1. ordered Hf0.5Ti0.5Te3 in P1: HSE12s (remark: doubtful: it includes the strain energy of another functional's geometry) excess enthalpy over a mechanical mixture of P21/m HfTe3 and P21/m TiTe3 6.202 meV per atom